Calculated properties

second TS of aqueous Si–N bond scission by the H3PO4/H3O⁺ pair in Si(CH2SiH3)(OH)2-NHSiH3 (a molecular model of SiCN), 3 further explicit waters, etchant at 1 mol/L, its parts already together, associative path; at this point: Si-N breaks | B3LYP-D4/C-PCM | length of the Si–N bond to the leaving group 2.619 Å | unsigned wavenumber of the imaginary mode 94 1/cm
the first transition state in the aqueous cleavage of the Si-N bond of Si(OH)3-NH2 (a cluster model of silicon nitride) by H3PO4, no further explicit waters, etchant at 1 mol/L, associative path; at this point: Si-O forms | B3LYP-D4/C-PCM | length of the Si–N bond to the leaving group 1.826 Å | unsigned wavenumber of the imaginary mode 58 1/cm | length of the partially formed Si-O bond 2.980 Å | angle between the incoming and leaving groups at the reaction center 165 °